With r2SCAN meta-GGA, we obtain for an O atom (bonded to 1 In, 2 Ga and 1 Zn; 2.87 Å from the defect) at an O vacancy holding one H (charge -1; as H on metal; the missing O was bonded to 2 In and 1 Ga; nearest metals In at 1.6 Å, In at 2.0 Å, In at 2.9 Å, In at 3.5 Å and Ga at 3.5 Å) in a-InGaZnO4 at a low density of 5.24 g/cm³ (remark: such values missed their lab check; a learned potential made the glass; metals trap two of the electrons, and in HSE06 such forms are almost never as stable as charge +1; the sign means little, as η is near 1) a NQCC C_Q for ¹⁷O of 2.76 MHz and an EFG asymmetry parameter η of 0.93.